First-principles data

Crystal & Case & Method & Remark & Result \\
\hline
InGaZnO$_4$ in the amorphous phase & O atom (neighbours Ga at 1.80 Å (which has 4 O), Zn at 1.87 Å (4 O), In at 2.20 Å (6 O); 3.53 Å from the defect) at an O vacancy (charge 0; the missing O was bonded to 1 Ga and 2 Zn; nearest metals Zn at 1.8 Å, Zn at 2.4 Å, Ga at 3.5 Å, Zn at 3.6 Å and Zn at 3.6 Å) & r²SCAN ΔSCF & not checked against measurements; a learned potential made the glass; it may ionize in a larger cell; includes a lasting rearrangement of the glass & O 1s binding energy relative to the average for oxygen in the defect-free film -0.36 eV \\
methylated a-SiO$_2$ (SiOCH model) with 2.8 Si-CH$_3$ and 1.4 OH per nm² & bis(2,4-dimethylpentadienyl)ruthenium adsorbed on a full inhibitor layer of bis(dimethylamino)dimethylsilane (bound by SiMe2(NMe2)2 + H* → SiC4H12N* + C2H7N; 0.7 per nm²), at a gas pressure of 10 Pa, in a 1.45 nm² simulation cell & transition-state theory on r²SCAN+rVV10 & not checked against measurements; one patch of a glass that a learned potential made; the slab may have a lower form; with estimated vibrations & base-10 logarithm of the equilibrium fractional coverage of the intact adsorbate at 250 °C, without reactions -8.9 \\